Computed values

crystal, space group, case, functional, remark, result
monoclinic BaO8P2Si, C2/m, (001) plane strained biaxially by -2.4%, mTASK, -, calculated E_gap 8.95 eV
TaNb4CrC3, Cm, -, mBEEF, doubtful: it includes the strain energy of another functional's geometry, E_f -0.37 eV atom⁻¹
Cu2In2S3Te, C2, -, DFT (r2SCAN), -, calculated minimum direct energy gap 0.356 eV
rhombohedral Bi2ScSe4, R-3m, -, DFT (r2SCAN), -, N(E) within ~0.2 eV of EF 0.413 states/eV per atom